According to a thermal average over PBEsol's bands (fitted to HSE06's, with spin-orbit coupling), trigonal Pb2TeI2 [No. 156] (carriers: electrons) has a conduction-band conductivity mass m*σ based on HSE06 band energies of 0.165 m_e. According to an independent-particle absorption spectrum (r2SCAN, shifted to HSE06's gap), hexagonal Ba2Mg3GeSb2 [No. 194] (gap: HSE06, wavelength: 589, thickness: 50) has a calculated offset of the absorption edge above Eg of 0.42 eV, an index of refraction n for 589 nm light of 3.29 and a birefringence value (Δn) at λ = 589 nm of 0.361. At the HSE level, orthorhombic NaBiMgO4 (sodium bismuth magnesium oxide) [No. 74] shows a calculated minimum direct band gap of 2.49 eV. At the GGA-PBEsol level, trigonal Y2PBr2 [No. 164] shows a resistivity of a square wire of width 8 nm at 300 K of 33.9 micro-ohm cm. At the r2SCAN+rVV10 with independent particles and HSE06's gap level, ilmenite-type TiSnO3 [R-3] shows an electronic contribution to the relative permittivity at the independent-particle level of 5.44, a spread of the absorption onset energy E_onset between polarisations of 0.51 eV, a theoretical maximum solar cell efficiency for a film 500 nm thick of 10.9 % and an optical absorption coefficient α at 589 nm of 0.00 per μm. According to HSE, orthorhombic BiBr3 (bismuth bromide) [No. 63] has a calculated minimum direct band gap of 2.91 eV. At the a learned potential, on a structure that the potential relaxed and DFT didn't level, triclinic Sr2S3O11 [No. 1] shows a V_MLIP (MLIP-relaxed geometry, not DFT-relaxed) of 14.30 A^3/atom, an energy of formation ΔEf from a machine-learned interatomic potential at the geometry optimized with that potential rather than DFT of -2.212 eV/atom and a MLP-predicted formation energy with respect to competing phases for a structure relaxed by the MLP only, without DFT of 29 meV atom⁻¹. At the HSE level, orthorhombic NaAuS2 (sodium gold sulfide) [No. 38] shows a calculated Eg of 1.17 eV.